Computed values

Within r2SCAN, an ordered alloy with yttrium at a site fraction x = 1/8 on the gallium sublattice of gallium monoarsenide [F-43m] (neutral Ga7YAs8 supercell, space group F-43m, uniaxial tension along [111], all other stress components relaxed) is found to have a length of the most stretched Ga–As bond at 12.5% tensile strain of 2.963 Å, a length of the most stretched Ga–As bond at 13.8% tensile strain of 3.069 Å and a length of the most stretched Ga–As bond at 15% tensile strain of 3.256 Å.
Within r²SCAN with a full core hole, an O atom (neighbours Ga at 1.93 Å (which has 5 O), In at 2.13 Å (6 O), In at 2.16 Å (6 O), Zn at 2.31 Å (5 O)) in amorphous indium gallium zinc oxide with an atomic ratio of In:Ga:Zn = 3:1:2 (melt-quench model no. 1, without defects, 1 eV smearing, energy calibration from the experimental ZnO peak position) (remark: such values missed their lab check; a learned potential made the glass) is found to have an oxygen K-edge XAS onset (0.25 Mb cross-section threshold) of 531.95 eV, an E_centroid (O K-edge XAS, 528–548 eV) of 538.07 eV, an E_peak (O K-edge XAS, peak 1 of 3) of 534.0 eV, an absorption peak position E_peak at the O K edge (peak 2 of 3) of 538.6 eV and a photon energy at the 3rd of 3 O K-edge absorption maxima of 539.9 eV.
Within transition-state theory with Eckart tunneling on PBE0-D3(BJ)//ωB97X-D3(BJ), the gas-phase protolysis Mo(CH2CHCH2)Cp(CO)2 + CH3OH → Mo(CH3O)Cp(CO)2 + CH3CHCH2 (remark: the same calculation in ωB97M-V missed its lab check on rates; part of the path wasn't followed, so the barrier may be higher) is found to have a log10 of the bimolecular rate constant in cm³/(molecule·s) at 100 °C (high-pressure limit) of -26.5, a log10 of the bimolecular rate constant in cm³/(molecule·s) at 200 °C (high-pressure limit) of -24.0, a log10 of the bimolecular rate constant in cm³/(molecule·s) at 300 °C (high-pressure limit) of -22.3 and a log10 of the bimolecular rate constant in cm³/(molecule·s) at 400 °C (high-pressure limit) of -21.1.
Within r2SCAN, an O atom (bonded to 1 In and 2 Ga; 2.70 Å from the defect) at interstitial H (charge -1; as a hydroxyl; nearest metals Ga at 2.4 Å, In at 2.6 Å, In at 2.8 Å, Ga at 2.8 Å and In at 2.8 Å) in InGaZnO4 (amorphous, low density, 5.53 g/cm³) (remark: not checked against measurements; a learned potential made the glass; the structure isn't a minimum in HSE06; metals trap two of the electrons, and in HSE06 such forms are almost never as stable as charge +1; includes a lasting rearrangement of the glass; without the cell's charged background, about 0.2 eV higher per unit of positive charge; with the core hole its sign may differ) is found to have an initial-state O 1s core-level shift (CLS) from the mean O binding energy in the defect-free film of 0.24 eV and an O 1s binding energy shift in the initial-state approximation, relative to the same atom without the defect of -0.46 eV.